Calculated properties

1. c-In2O3, complex of a titanium-for-indium substitution and a native oxygen interstitial (Ti(In)–O(i)), charge -1, C1 symmetry, local vibrational mode: the 2nd highest of 4, mostly of atoms other than the defect's O: RPBE at r2SCAN's lattice (remark: its lab check passed, but had no case like this) ω_harm 698 cm⁻¹
2. elementary step SiF3N(CH3)2* + * → N(CH3)2* + SiF3* on Si-terminated Mo5Si3(110): harmonic transition-state theory on optB88-vdW//rev-vdW-DF2 (remark: the same calculation in rev-vdW-DF2 missed its lab check on barriers; DFT didn't follow the whole path) log10 of the forward rate constant in s⁻¹ at 200 °C 6.6, log10 of the forward rate constant in s⁻¹ at 300 °C 7.4, log10 of the forward rate constant in s⁻¹ at 400 °C 7.9, log₁₀(k_−1/s⁻¹), reverse step, per site with θ = 1 for each reacting adsorbate, T = 300 °C -0.2, log10 γ at 300 °C, γ = reaction probability per gas-surface collision -4.3
3. Si-I, complex of aluminum at a substitutional site and tellurium at a substitutional site (Al(Si)–Te(Si)), total magnetic moment 0 μB for q = +1 and 1 μB for q = 0: r2SCAN meta-GGA (remark: depends on the cell's size; such barriers missed their lab check, and real ones can be far lower) Eb,n (classical, CC diagram, q = +1 before capture) 0.02 eV, activation barrier for capture of an electron at charge +1, Marcus model 0.01 eV
4. amorphous oxide with a metal composition of In:Ga:Zn = 2:1:2, O atom (bonded to 1 In and 2 Zn; 2.87 Å from the defect) at interstitial H (charge +1; as a hydroxyl; nearest metals Zn at 2.3 Å, Ga at 2.5 Å, Zn at 2.5 Å, In at 2.7 Å and Ga at 2.9 Å): HSE06 on r2SCAN geometries (remark: such values missed their lab check; a learned potential made the glass) oxygen-17 quadrupolar coupling C_Q 5.97 MHz
5. gaseous LaCl2(OSiMe3), name: dichloro(trimethylsiloxo)lanthanum: ωB97M-V//ωB97X-D3(BJ) C 2p contribution to the orbital from which the electron is removed in vertical ionisation 46 %, O 2p contribution to the orbital from which the electron is removed in vertical ionisation 32 %, Si 3p contribution to the orbital from which the electron is removed in vertical ionisation 5 %, H 1s contribution to the orbital from which the electron is removed in vertical ionisation 4 %, Cl 3p contribution to the orbital from which the electron is removed in vertical ionisation 4 %, RMS radius of the orbital vacated by vertical ionization 2.2 Å
6. aqueous oxidation of the Si-Si bond of SiH(OH)-SiH2 in the ring SiH(OH)(SiH2)5 (a cluster model of amorphous silicon) by peracetic acid, stepwise oxidative pathway, 1 M etchant, 3 added explicit waters: ωB97M-V/C-PCM//B3LYP-D4 (remark: this method missed its lab check; the change with temperature is unreliable) per-bond log10 TST rate (rate in s⁻¹) for 1 M etchant at T = 80 °C -2.5
7. AlN(0001) surface precovered with 3/4 ML OH and 1/4 ML H2O atop Al, with 8.0 HCl per nm² then adsorbed, cell area 1.00 nm²: r2SCAN+rVV10 (remark: a rebuilt layer, which a real surface needn't reach; from a provisional projection; the polar slab has an unscreened field; the starting surface has a lower form) mean ICOHP for Cl-Al pairs where the added Cl binds to 1 Al -6.95 eV, mean Cl-Al bond order (ICOBI) for added Cl bonded to 1 Al 0.79
8. clean Ge(111)-2×2 adatom surface, reaction GeH3Cl(g) → GeH3* + Cl* (dissociative adsorption; GeH3 goes to the Ge rest atom and Cl to the Ge adatom) at an adatom and the nearest rest atom (bare Ge and bare Ge), surface supercell of 1.66 nm²: r2SCAN+rVV10 (remark: not checked against measurements) binding energy before reaction (negative if bound) -0.38 eV, energy of reaction, from isolated reactants to product -1.43 eV
9. the gas-phase protolysis TaH3Cp2 + CH3CH2OH → TaH2(CH3CH2O)Cp2 + H2: ωB97X-D3(BJ) activation entropy ΔS‡ at 298 K and 1 bar for the singlet pathway from isolated reactants -171.7 J/(mol K), zero-point energy correction to the activation enthalpy from separated reactants (singlet pathway) -4.4 kJ mol⁻¹
10. amorphous oxide with a metal composition of In:Ga:Zn = 10:1:1, In atom (neighbours O at 2.09, 2.09, 2.12, 2.18, 2.32 and 2.35 Å; nearest metal Ga at 3.03 Å; 2.92 Å from the defect) at interstitial H (charge +1; as a hydroxyl; nearest metals In at 2.8 Å, In at 2.9 Å, In at 2.9 Å, In at 3.0 Å and In at 3.0 Å): HSE06 ΔSCF on r2SCAN geometries (remark: not checked against measurements; a learned potential made the glass; includes a lasting rearrangement of the glass; without the cell's charged background, about 0.2 eV higher per unit of positive charge) In 3d chemical shift in binding energy, referenced to the average of all In sites in the defect-free film -0.27 eV
11. non-crystalline InGaZnO4 formed by cooling at 3 kelvin per picosecond, O atom (neighbours In at 2.18 Å (which has 5 O), In at 2.23 Å (4 O), In at 2.23 Å (5 O), In at 2.25 Å (6 O); 2.77 Å from the defect) at an O vacancy holding one H (charge 0; as H on metal; the missing O was bonded to 2 In and 1 Zn; nearest metals In at 1.9 Å, In at 2.1 Å, Zn at 2.1 Å, Ga at 3.3 Å and Zn at 3.4 Å): r2SCAN meta-GGA (remark: a learned potential made the glass; it may ionize in a larger cell; this form is never the stable one in HSE06) integrated s spin density within the atom's PAW sphere 0.015 electrons, p-electron spin moment of the atom within its PAW sphere 0.066 electrons
12. fluorinated (-111)-oriented surface of monoclinic-phase HfO2 with fluorine at 18.3 atoms per square nanometre, one impact of a neutral 50 eV Ar atom, incident 75° off normal, on a line 1.62 Å from F 0.6 Å above the top and 1.93 Å from F 1.8 Å above the top, slab at 0 K, depth measured down from the highest host atom, negative above it: r2SCAN molecular dynamics (remark: one trajectory, not a mean) depth of the incident particle at 0.8 fs -3.94 Å, depth of the incident particle at 5 fs -3.77 Å, depth of the incident particle at 9.2 fs -3.60 Å, depth of the incident particle at 13.4 fs -3.44 Å, depth of the incident particle at 17.6 fs -3.27 Å, depth of the incident particle at 21.7 fs -3.10 Å
13. Hf0.5Zr0.5O2 in the tetragonal P42/nmc phase with 6.25% barium and 12.5% niobium substitution on the cation sublattice, stress-free, Hf13Zr13Nb4Ba2O64 SQS supercell, one configuration: r2SCAN+rVV10 (remark: the tetragonal cell is distorted, and is tetragonal only on average) CN_eff(Nb) 5.2, average length of bonds to Nb 1.964 Å, CN_eff(Hf) 6.5, average length of bonds to Hf 2.130 Å, CN_eff(Zr) 6.2, average length of bonds to Zr 2.139 Å
14. hydroxylated monoclinic ZrO2(-111), with 4.5 bridging OH per nm², C atom (bonded to H, N and C) of intact adsorbed pyrrole, coverage 0.75 per nm²: r2SCAN on r2SCAN+rVV10 geometries Bader atomic charge q(C) in the electronic ground state 0.34 e, Bader charge on core-ionised C, counting the hole's positive charge -0.75 e, adsorbate's uptake of Bader electrons in response to core ionisation (overstates the charge transfer) 0.12
15. β-Ga2O3 (space group C2/m, #12), carbon interstitial defect (C(i)), +1 charge state, S = 1/2, symmetry close to C1: HSE06 hybrid DFT (remark: this charge is never the stable one) total spin-up minus spin-down population of the C atoms 0.66 electrons, total spin-up minus spin-down population of the Ga atoms 0.09 electrons, total spin-up minus spin-down population of the O atoms 0.25 electrons
16. amorphous In-Ga-O with In:Ga = 3:1, O atom (neighbours In at 2.03 Å (which has 4 O), In at 2.11 Å (5 O), In at 2.13 Å (6 O); 3.08 Å from the defect) at an O vacancy (charge +2; the missing O was bonded to 2 In and 1 Ga; nearest metals Ga at 2.0 Å, In at 2.5 Å, In at 3.0 Å, In at 3.2 Å and Ga at 3.4 Å), broadened by 1 eV, energy scale aligned to the experimental peak of ZnO: LAK with a full core hole on r2SCAN geometries (remark: such values missed their lab check; a learned potential made the glass; includes a lasting rearrangement of the glass) photon energy at which the O K-edge absorption cross section first reaches 0.25 Mb 530.95 eV, intensity-weighted mean energy of the O K-edge absorption (528–548 eV) 538.37 eV, E_peak (O K-edge XAS, peak 1 of 4) 533.1 eV, O K-edge absorption peak energy (2nd of 4 peaks) 536.0 eV, O K-edge XANES peak position (peak 3 of 4) 538.4 eV, energy of the 4th of 4 peaks in the oxygen K-edge X-ray absorption spectrum 543.5 eV
17. elementary step CH3CH(CH3)OH* → CH3C(CH3)OH* + H* on PF3-covered Ir(111) with 2.9 preadsorbed PF3 per nm², A = 1.03 nm²: r2SCAN+rVV10//rev-vdW-DF2 (remark: the same calculation in rev-vdW-DF2 missed its lab check on clean surfaces' barriers) ETS − EIS, with the adsorbed reactant as initial state 0.81 eV, coverage-induced shift of the transition-state energy from its clean-surface value, both relative to the gas phase -0.07 eV
18. amorphous In-Ga-Zn oxide (In:Ga:Zn = 2:3:1), O atom (of a hydroxyl; neighbours Ga at 2.05 Å (which has 6 O), Ga at 2.12 Å (5 O), In at 2.25 Å (5 O); H at 0.972 Å; 0.97 Å from the defect) at an O vacancy holding two H (charge +2; as one H on metal and a hydroxyl; the missing O was bonded to 2 In and 2 Ga; nearest metals Ga at 1.9 Å, Ga at 2.4 Å, In at 2.5 Å, In at 3.0 Å and In at 3.4 Å): r2SCAN meta-GGA (remark: not checked against measurements; a learned potential made the glass; without the cell's charged background, about 0.2 eV higher per unit of positive charge; with the core hole its sign may differ) initial-state ΔBE(O 1s) vs. the O mean in the defect-free film 0.95 eV, initial-state ΔBE(O 1s) vs. the same atom without the defect 1.58 eV
19. otherwise clean InN(10-10), reaction GaCl3(g) + NH2* → NH(GaCl2)* + HCl(g) (exchange with a surface group; the two bonds swap partners) at a surface In atom, a neighbouring N bears H, 1.61 nm² cell: r2SCAN+rVV10 (remark: the surface rearranged as it relaxed) ZPE correction to the adsorption energy of the unreacted adsorbed state 0.03 eV, ZPE contribution to the overall reaction energy, with reactants and products both at infinite separation -0.14 eV
20. lone Au adatom on a suspended 1H-MoS2 sheet, one layer thick, strained 4% in biaxial tension, with two nearest S vacancies on opposite surfaces, as adsorbed, periodic sheet model with 79 atoms: HSE06+rVV10 on r2SCAN+rVV10 geometries E_HOMO − E_vac (atom side) -6.00 eV, energy of the lowest unoccupied state referenced to the atom-side vacuum level -4.89 eV
21. the reaction WO2Cl2* + Si(CH3)3* → WO2Cl* + SiCl(CH3)3* on W(110): harmonic transition-state theory on RPBE//rev-vdW-DF2 (remark: a pose with a barely broken bond is lower; an earlier saddle may be higher) log10 of the forward rate constant in s⁻¹ at 200 °C, per site at unit coverages -1.3, log10 of the forward rate constant in s⁻¹ at 300 °C, per site at unit coverages 1.5, log10 of the forward rate constant in s⁻¹ at 400 °C, per site at unit coverages 3.4
22. PdSi (space group Pnma), free-standing 0.57 nm diameter [010] nanowire, 6 atoms per repeat, as Pd3Si3: RPBE on rescaled r2SCAN geometries (remark: not checked against measurements) energy per atom relative to the bulk crystal at 0 K 0.858 eV per atom, excess energy per unit nominal surface area at 0 K 1.30 J/m²
23. amorphous SiO2 with 2.1 OSiMe3 and 2.1 OH per nm², surface C atom (bonded to 3 H, and to O of the adsorbate; level with the adsorbate-free surface's top heavy atom) beside reacted O3 (turned into CH3O3 (with CH3 from the slab, on Si)), coverage 0.69 per nm²: PBEsol ΔSCF on r2SCAN+rVV10 geometries (remark: its lab check passed, but had no case like this; one small patch, and a learned potential made the glass; the surface is metastable, as it has a lower form; other products may be lower) C 1s binding energy (referenced to the vacuum level of the adsorbate-free surface, calibrated to one measured line) 291.05 eV
24. amorphous In-Zn-O with In:Zn = 1:3, O atom (bonded to 3 Zn; to 4 Zn without the defect; 1.66 Å from the defect) at interstitial H (charge +1; as a hydroxyl; nearest metals Zn at 2.3 Å, Zn at 2.5 Å, In at 2.6 Å, In at 2.9 Å and Zn at 2.9 Å): r2SCAN meta-GGA (remark: not checked against measurements; a learned potential made the glass; includes a lasting rearrangement of the glass; without the cell's charged background, about 0.2 eV higher per unit of positive charge; with the core hole its sign may differ) initial-state ΔBE(O 1s) vs. the O mean in the defect-free film -0.27 eV, initial-state ΔBE(O 1s) vs. the same atom without the defect 0.00 eV